r²SCAN predicts that ZnO in the zinc blende structure with sodium occupying 8.33% of the cation sites and compensating vacancies at 4.17% of the oxygen sites (stress-free, one quasi-random Zn44Na4O46 cell) (remark: not checked against measurements) has an a-axis length of 4.584 Å.
r²SCAN+rVV10 gives zinc blende ZnO with Ge on 2.08% of the cation sites and compensating vacancies on 2.08% of the cation sites (stress-free, one quasi-random Zn46GeO48 cell) (remark: not checked against measurements) an a-axis length of 4.539 Å.
GGA-PBEsol predicts that AlN:O in the held-flat layered hexagonal structure, O on 6.25% of anion sites, compensating cation vacancies on 2.08% of cation sites (clamped to the wurtzite phase's (0001) plane at -3% biaxial strain, Al47N45O3 cell) (remark: not checked against measurements) has an a-axis length of 3.021 Å and a lattice parameter c of 4.574 Å.
r²SCAN+rVV10 gives (Ca, Zr) co-doped layered hexagonal AlN with 16.7% Ca and 16.7% Zr on the cation sites, layers held flat (clamped to the wurtzite phase's (0001) plane at +2% biaxial strain, one quasi-random Al32Ca8Zr8N48 cell) (remark: not checked against measurements) an a-axis length of 3.372 Å and a lattice parameter c of 4.565 Å.